Simulation summary

1. Sc2In4O9 in P-3c1: GLLB-SC calculated excess of the least direct gap over the band gap in GLLB-SC 0.10 eV
2. ordered Sn0.25Ge0.75 in P-4m2: r²SCAN+rVV10 elongation of the equilibrium shape 1, flatness of the equilibrium shape 1.093, share of the equilibrium shape on its main form of face 30 %, mean surface energy of the equilibrium shape 1.01 J/m², formation energy of a 5 nm particle 0.247 eV per atom, sphericity of the equilibrium shape 0.97
3. Ag2HgSiSe3S in Cm, interstitial H: the study of a defect in HSE06 (with r²SCAN+rVV10's lattice and size correction) formation energy of interstitial H⁺ at the valence-band top, from H2 gas, by HSE06 0.46 eV
4. Nd2RhGe3 in Pmm2: r²SCAN mean energy of a set of vacancies 1.24 eV
5. TmBiO3 in R3c, (11-20) surface: r²SCAN (remark: perhaps lowered by a distortion) surface energy 0.98 J/m²
6. BaSr3Ag4 in Pm, (101) surface: r²SCAN surface energy 0.53 J/m²
7. kravtsovite (PdAg2S), (310) surface plane: RPBE (remark: perhaps lowered by a distortion) surface energy 0.36 J/m²
8. Ca3Pd2Pb2 in Pbcm: r²SCAN, intrinsic part, bands filled at 300 K spin Hall conductivity in r2SCAN 170 ħ/e S/cm, spin Hall conductivity in r2SCAN with the spin along its own flow 264 ħ/e S/cm
9. zinc blende BeO: G0W0@r²SCAN, before the exciton calculated band gap by G0W0, before the exciton 10.19 eV
10. CrSbO4 in Cmmm, face: (0 1 0), u: Cr 2.5: r²SCAN+U with 2.5 eV on Cr overpotential of oxygen evolution 0.20 V, free energy of the step from OH to O 1.43 eV, free energy of adsorbed OH 1.42 eV
11. Ba2TmInSe5 in Cmc21: r²SCAN+rVV10 formation energy -1.93 eV per atom
12. Ca2NiIrO6 in P21/c: r²SCAN energy to give off O2 1.70 eV per molecule, mass that the first step gives off as O2 1.9 %